Computed values

compound & case & functional & remark & Ta 4f7/2 CLS relative to the substrate component [eV] & Ta 4f7/2 initial-state shift vs. the substrate line [eV] & Ta 4f7/2 final-state shift vs. the substrate line [eV] \\
\hline
bare θ-TaN(0001), ending in Ta & surface Ta atom (bonded to 3 N, and to Cl and Mo of the adsorbate; 0.1 Å above the adsorbate-free surface's top heavy atom) beside reacted MoCl5 (split into Cl2Mo (on Ta) and 3 × Cl (on Ta)), coverage 1.12 per nm² & r²SCAN ΔSCF on r²SCAN+rVV10 geometries & its lab check passed, but had no case like this; the surface is metastable, as it has a lower form; other products may be lower & -0.66 & -0.30 & -0.36 \\